Calculated properties

With mBJ, we obtain for HgMoO4 [I4_1/a] a calculated band gap in mBJ of 2.88 eV.
Calculations on Lu2CdTe4 [Fd-3m] with mBJ yield a calculated band gap in mBJ of 0.78 eV.